Q: What does ωB97M-V/SMD//B3LYP-D4 give for the splitting of the Ge–H bond in Ge(GeH3)2F–H (a cluster mimicking Ge) by molecular water under aqueous conditions (3 additional explicit water molecules, pure water, associative mechanism) (remark: this method missed its lab check)?
A: The Gibbs energy of the reactant complex relative to the separated reactants (25 °C) is 20.3 kJ/mol, the Gibbs energy of the intermediate relative to the separated reactants (adduct, 25 °C) is 17.3 kJ/mol, the Gibbs energy of the second transition state relative to the separated reactants (Ge-H breaks and 4 H transfers, 25 °C) is 140.7 kJ/mol and the Gibbs energy of the product complex relative to the separated reactants (25 °C) is 0.0 kJ/mol.

Q: What does r²SCAN-D4/SMD//B3LYP-D4 give for aqueous-phase Si–O bond scission by HF + H3O⁺ in the SiO2 model cluster Si(OSiH3)(OH)2-OSiH3 (microsolvated by 3 additional H2O, c(preassociated etchant) = 1 mol/L, associative path) (remark: this method missed its lab check)?
A: The Gibbs energy of the reactant complex relative to the separated reactants (25 °C) is 28.7 kJ/mol, the Gibbs energy of the first transition state relative to the separated reactants (Si-F forms and 3 H transfers, 25 °C) is 63.9 kJ/mol, the Gibbs energy of the first intermediate relative to the separated reactants (adduct, 25 °C) is 22.1 kJ/mol, the Gibbs energy of the second transition state relative to the separated reactants (H transfer, 25 °C) is 48.4 kJ/mol, the Gibbs energy of the second intermediate relative to the separated reactants (adduct, 25 °C) is 42.1 kJ/mol and the Gibbs energy of the third transition state relative to the separated reactants (H transfer, 25 °C) is 41.1 kJ/mol.